Simulation summary

Fe-substituted wurtzite AlN (8.33% cation-site substitution), cell and ions relaxed to zero stress, single Al₄₄Fe₄N₄₈ SQS cell by LDA (remark: the same calculation in r2SCAN+rVV10 missed its lab check; the gap is narrow, which makes responses unsure) => kt2 (electromechanical coupling) 7.0 %
wurtzite Zn₀.₆₇Mg₀.₃₃O:In with 4.17% cation-site substitution and 2.08% of cation sites vacant for charge compensation, cell and ions relaxed to zero stress, single Zn₂₉Mg₁₆In₂O₄₈ SQS cell by r2SCAN+rVV10 (remark: not checked against measurements; functionals disagree widely) => kt2 (electromechanical coupling) 19.4 %
Be/Zr co-substituted wurtzite GaN with cation-site fractions of 25% Be and 25% Zr, cell and ions relaxed to zero stress, single Ga₂₄Be₁₂Zr₁₂N₄₈ SQS cell by PBEsol (remark: not checked against measurements) => kt2 (electromechanical coupling) 6.0 %
Ca/Zr co-substituted wurtzite GaN with cation-site fractions of 16.7% Ca and 16.7% Zr, (0001) thin film under 0% biaxial strain, one quasirandom Ga₃₂Ca₈Zr₈N₄₈ supercell by r2SCAN (remark: not checked against measurements) => kt2 (electromechanical coupling) 6.3 %